Computed values

At the r²SCAN level, ZnGaAlF6 (P312) shows a vibrational Helmholtz free energy at 50 K of 51 meV/atom, a vibrational Helmholtz free energy at 100 K of 48 meV/atom, a vibrational Helmholtz free energy at 200 K of 33 meV/atom, a vibrational Helmholtz free energy at 298 K of 10 meV/atom, a vibrational Helmholtz free energy at 600 K of -100 meV/atom and a vibrational Helmholtz free energy at 1000 K of -302 meV/atom.

At the r²SCAN+rVV10 and r²SCAN level, Ge2TeSe (Pmc2_1) (remark: signs depend on the cell's orientation) shows a piezoelectric coefficient e15 of -3.35 C/m2, a piezoelectric coefficient e24 of -3.42 C/m2, a piezoelectric coefficient e31 of -0.90 C/m2, a piezoelectric coefficient e32 of 0.15 C/m2 and a piezoelectric coefficient e33 of -0.31 C/m2.

According to r²SCAN, ZnMoN2 (P63/mmc) has a per-axis rms displacement of Zn atoms from equilibrium at 0 K of 0.043 angstrom, a per-axis rms displacement of Mo atoms from equilibrium at 0 K of 0.027 angstrom and a per-axis rms displacement of N atoms from equilibrium at 0 K of 0.050 angstrom.

At the HSE06 with spin–orbit coupling level, holes in LiHgPO4 (P-421m) shows a thermoelectric power at 300 K and a carrier density of 1e+18 cm⁻³ of 704 uV/K, a thermoelectric power at 300 K and a carrier density of 1e+19 cm⁻³ of 506 uV/K, a thermoelectric power at 300 K and a carrier density of 1e+20 cm⁻³ of 310 uV/K and a thermoelectric power at 300 K and a carrier density of 1e+21 cm⁻³ of 128 uV/K.

According to r²SCAN with spin–orbit coupling, conduction electrons in InOF (Fddd) has a maximum power factor divided by relaxation time at 300 K of 2.1 ×10¹⁰ W/(m K² s), a maximum power factor divided by relaxation time at 600 K of 5.9 ×10¹⁰ W/(m K² s) and a maximum power factor divided by relaxation time at 900 K of 11 ×10¹⁰ W/(m K² s).

According to r²SCAN+rVV10 and r²SCAN, Al2S3 (Cmc21) has a frequency of the strongest IR mode of 350 cm⁻¹, an absolute infrared intensity of the most intense band of 607 km/mol, an IR intensity summed over all modes of 2718 km/mol and a highest LO frequency of the IR-active modes of 563 cm⁻¹.

At the r²SCAN with spin–orbit coupling level, inverse perovskite Ba3GeO (Pnma) (remark: The undoped crystal's own electrons and holes change the coefficient by 10 μV/K or more up to 10¹⁹ per cm³ at 600 K and up to 10²⁰ at 900 K, and the second set's often at heavier doping and lower temperature too. Those values hang on the gap, and on giving electrons and holes the same relaxation time. r2SCAN usually makes a gap too narrow. HSE06 gives these bands a gap of 0.57 eV) shows a thermoelectric power of the undoped crystal at 300 K with density-of-states scattering of -627 uV/K, a thermoelectric power of the undoped crystal at 600 K with density-of-states scattering of -312 uV/K and a thermoelectric power of the undoped crystal at 900 K with density-of-states scattering of -201 uV/K.

According to r²SCAN, ZnPdPt2O6 (Cmmm) has an average on-site force constant of Zn of 83 N/m, an average on-site force constant of Pd of 417 N/m, an average on-site force constant of Pt of 663 N/m and an average on-site force constant of O of 282 N/m.